Computed values

We ran DFT (PBE) on K3AgCrSeO8 (space group P3m1, #156) (remark: doubtful: the cell and its end members may not have kept one structure) and found that its energy of mixing from K3AgCr2O8 and K3AgSe2O8 in the P-3m1 structure is -0.589 meV/atom.